Compound & Symmetry & System & Method & Remark & Formation energy [eV/atom] & measured \\
\hline
CdMg3TeSSe2 & Amm2 & - & SevenNet-0 (machine-learned potential) & - & -1.04 & - \\
orthorhombic GaAlBSb₃ & C222₁, no. 20 & - & DFT-LDA & - & 0.09 & - \\
orthorhombic AuAlSSe & I2₁2₁2₁, no. 24 & - & r²SCAN+D3(BJ)-ATM+SOC & doubtful: it includes the strain energy of another functional's geometry & -0.64 & - \\
KBe4As3 & P4/mmm & - & GAM & - & 0.25 & - \\
tetragonal Ti-Ru-Rh-Al compound TiRuRhAl & P4mm, no. 99 & - & DFT (PBEsol) & - & -0.90 & - \\
SrGa2 & P6/mmm & - & DFT (PBEsol) & - & -0.52 & - \\
Ti2PtPd & Cmmm & - & DFT-LDA & - & -0.77 & - \\
Ca3Al2Te6 & R3 & - & DFT-LDA & - & -0.90 & - \\
K2Ba2BiSb & P-4m2 & 1 + 1 superlattice & DFT (PBEsol) & - & -0.73 & - \\
hexagonal V-Ir compound VIr₃ & P6₃/mmc, no. 194 & - & MACE-MPA-0 (machine-learned potential) & - & -0.49 & - \\
monoclinic HfZrPtS₆ (hafnium zirconium platinum sulfide) & Cm, no. 8 & - & r²SCAN+rVV10 & - & -1.37 & - \\
rhombohedral V₂GaC (vanadium gallium carbide) & R3̄m, no. 166 & - & r²SCAN+rVV10 & - & -0.55 & - \\
tetragonal Mo-Pt-Zn compound MoPt₃Zn₂ & P4/mmm, no. 123 & - & DFT (r2SCAN) & - & -0.51 & - \\
tetragonal magnesium cyanamide & I4̄m2, no. 119 & - & PET-OMat-S (machine-learned potential) & - & -0.63 & MgCN2 (R-3m): formation enthalpy = -252.3 kJ/mol \\
PdCu2 & P-3m1 & - & hybrid DFT (HSE06) & - & -0.11 & - \\
tetragonal Au₄SnSb (gold tin antimonide) & P4mm, no. 99 & - & MACE-MPA-0 (machine-learned potential) & - & -0.06 & - \\
TiHf4AlC2 & P-6m2 & - & MACE-MPA-0 (machine-learned potential) & - & -0.60 & - \\
perovskite bismuth indate & Pna2₁, no. 33 & - & DFT (PBEsol) & - & -1.43 & - \\
orthorhombic MoAlSi (molybdenum aluminum silicide) & Fdd2, no. 43 & - & SOGGA & - & -0.49 & - \\
tetragonal Ti-Ru-Zn compound Ti₂RuZn & P4/mmm, no. 123 & - & AM05 & - & -0.47 & - \\
monoclinic CsK₂H₆N₃ & Cm, no. 8 & - & RPA@r²SCAN & - & -0.33 & - \\
orthorhombic Ta-Ti-W compound TaTiW & Imma, no. 74 & - & DFT-LDA & doubtful: it includes the strain energy of another functional's geometry & 0.00 & - \\
In3GaAlSb5 & R3m & - & OFR2 & doubtful: it includes the strain energy of another functional's geometry & -0.17 & - \\
monoclinic Sn₂STeSe₂ & Cm, no. 8 & - & PET-MAD-S 1.6+D3(BJ) (machine-learned potential) & doubtful: it relaxed to a cell whose proportions differ from the given one's by over 8% & -0.28 & - \\
L12-ordered AgCu₃ & - & - & DFT (r2SCAN) & - & 0.10 & - \\
orthorhombic ScY₂N₃ (scandium yttrium nitride) & Immm, no. 71 & - & DFT-LDA & doubtful: it includes the strain energy of another functional's geometry & -2.09 & - \\
triclinic CaBr₄ (calcium bromide) & P1̄, no. 2 & - & PET-MAD-S 1.6 (machine-learned potential) & - & -1.52 & - \\
La2GaFeO6 & R-3 & - & hybrid DFT (HSE06) & not the ground state & -2.75 & - \\
rhombohedral In₄AlN₄Sb & R3m, no. 160 & - & DFT (r2SCAN) & - & -0.05 & - \\
tetragonal Ir-Ga compound Ir₃Ga & I4/mcm, no. 140 & - & DFT (r2SCAN) & - & -0.13 & - \\
monoclinic SrCaNBr & P2/m, no. 10 & - & PET-OMAD-S (machine-learned potential) & - & -1.47 & - \\
cubic Ti-Ru-Cu compound TiRuCu₄ & F4̄3m, no. 216 & - & r²SCAN-L & - & -0.03 & - \\